Computed values

At the DFT-PBEsol level, In3GaN4 (#156) (lattice fixed to that of In3ScN4) shows a min. optical phonon freq. at Γ (imag. as negative) of 67.12 cm⁻¹.

According to PET-OMat-S+D3(BJ) (machine-learned potential), Sc3InGa2N6 (#156) has a min. optical phonon freq. at Γ (imag. as negative) of 70.36 cm⁻¹.

At the GFN1-xTB (tight binding) level, GeSi3 (#156) shows a min. optical phonon freq. at Γ (imag. as negative) of 57.52 cm⁻¹.

At the PET-OMAD-S+D3(BJ) (machine-learned potential) level, AlBNP (#187) (lattice fixed to that of AlBNAs) shows a min. optical phonon freq. at Γ (imag. as negative) of 70.53 cm⁻¹.

At the PET-MAD-S 1.6 (machine-learned potential) level, SnPbSi (#6) shows a min. optical phonon freq. at Γ (imag. as negative) of 27.18 cm⁻¹.

At the PET-MAD-S 1.6 (machine-learned potential) level, SrMgS2 (#166) (+2% uniaxial deformation along [11-20], cell otherwise fixed) shows a min. optical phonon freq. at Γ (imag. as negative) of 126.1 cm⁻¹.

According to optB88-vdW, a two-dimensional (2D) nanosheet of NbSe2 has a min. optical phonon freq. at Γ (imag. as negative) of 122.8 cm⁻¹.

Experimentally, CdGa2Se4 (I-4) has an electronic permittivity of 6.2 (along c). According to DFT-PBEsol, defect chalcopyrite CdGa2Se4 has a min. optical phonon freq. at Γ (imag. as negative) of 63.57 cm⁻¹, an ε∞ (isotropic average) of 7.791 and a n∞ (orientational average) of 2.791.

According to CHGNet 0.3.0 (machine-learned potential), CsYMoWO8 (#156) has a min. optical phonon freq. at Γ (imag. as negative) of 23.98 cm⁻¹.

According to DFT-PBE, a two-dimensional (2D) nanosheet of MoSSe has a min. optical phonon freq. at Γ (imag. as negative) of 199.4 cm⁻¹.

At the SevenNet-l3i5 (machine-learned potential) level, NaMgSb (#129) ((001) in-plane biaxial strain of -1.2%) shows a min. optical phonon freq. at Γ (imag. as negative) of 66.00 cm⁻¹.

According to PBE+D3(BJ), Bi2OSCl2 (#115) has a min. optical phonon freq. at Γ (imag. as negative) of -81.78 cm⁻¹.

According to PET-OMat-S (machine-learned potential), Ga3Al (#139) (external pressure of 16 GPa) has a min. optical phonon freq. at Γ (imag. as negative) of 107.2 cm⁻¹.

According to PET-OMat-S (machine-learned potential), GeBi2S4 (I-4m2) has a min. optical phonon freq. at Γ (imag. as negative) of -169.4 cm⁻¹.

According to SevenNet-l3i5 (machine-learned potential), Sr2SeSO2 (#160) has a min. optical phonon freq. at Γ (imag. as negative) of 63.29 cm⁻¹.

According to SevenNet-l3i5+D3(BJ) (machine-learned potential), Al4TeSeS2 (#156) ((0001) in-plane biaxial strain of +1%) has a min. optical phonon freq. at Γ (imag. as negative) of 21.46 cm⁻¹.